DFT results

Formula & Symmetry & Functional & Remark & Mixing energy relative to Pd and Cu in the Fm-3m structure [meV/atom] \\
\hline
L10 CuPd & - & MEAM (force field) & doubtful: the cell and its end members may not have kept one structure & -162.0 \\
L12 Cu$_{3}$Pd & Pm-3m & PET-OMat-S (machine-learned potential) & - & -106.7 \\